an O vacancy with added H near the interface of HfO2/SiO2 on Si(001) (model 2) (2.6 Å into the amorphous SiO2 from interface 1, the upper (001) face of Si against SiO2) was studied in r2SCAN meta-GGA (remark: one site in one model; one charge is only metastable; the same calculation in HSE06 missed its lab check), where its thermodynamic transition level ε(+1/0) relative to the Si valence band maximum equals -0.01 eV.
Within TASK, an O vacancy near an interface of the Hf0.5Zr0.5O2/SiO2/Si(001) stack (interface 4 between the lower (001) face of Si and amorphous SiO2, 2.6 Å into the SiO2, 2 Si nearest neighbours) (remark: one site in one model; a metastable level in HSE06; includes a wider rearrangement of the stack; not converged with the cell's size; the same calculation in HSE06 missed its lab check) is found to have a thermodynamic transition level ε(+2/+1) relative to the Si valence band maximum of 0.68 eV.
Within HISS, interstitial H near the interface of Al2O3 on Si(001) (0.5 Å into the amorphous Al2O3 from interface 1, the upper (001) face of Si against Al2O3, bonded to 1 O at charge +1, bonded to 1 Al at charge -1) (remark: one site in one model; a metastable level in HSE06; its rebonding leaves an atom further out short of a bond; its depth differs with its charge; the same calculation in HSE06 missed its lab check) is found to have a thermodynamic transition level ε(+1/0) relative to the Si valence band maximum of 1.31 eV.
Within TASK, an N vacancy with added H near the Si3N4/Si(001) interface (at a depth of 3.7 Å in amorphous Si3N4 from interface 1) (remark: one site in one model; one charge is only metastable; the passivant doesn't stay bonded at the defect; its depth differs with its charge; the same calculation in HSE06 missed its lab check) is found to have a thermodynamic transition level ε(+2/+1) relative to the Si valence band maximum of -0.02 eV.
Within HISS, an O vacancy near an interface of the ZrO2/SiO2/Si(001) stack (2.7 Å into amorphous SiO2 from interface 3 (second SiO2/ZrO2 interface), site bonded to 1 Si and 1 Zr) (remark: one site in one model; includes a wider rearrangement of the stack; the same calculation in HSE06 missed its lab check) is found to have a thermodynamic transition level ε(+2/+1) relative to the Si valence band maximum of 0.39 eV.
an O vacancy with added N near the interface of SiO2 on Si(001) (model 3) (0.3 Å into the Si from interface 1) was studied in HISS (remark: one site in one model; a metastable level in HSE06; the same calculation in HSE06 missed its lab check), where its thermodynamic transition level ε(0/-1) relative to the Si valence band maximum equals 0.52 eV.
A Si dangling bond (backed by three Si, a centre of the Pb family) with added SH near the interface of Si4O5N2 layer on Si(001) (distance from interface 1 into the Si: 0.9 Å) was studied in TASK (remark: one site in one model; one charge is only metastable; a lower structure may be missing; the passivant also bonds to other atoms; the same calculation in HSE06 missed its lab check), where its thermodynamic transition level ε(+1/0) relative to the Si valence band maximum equals -1.83 eV.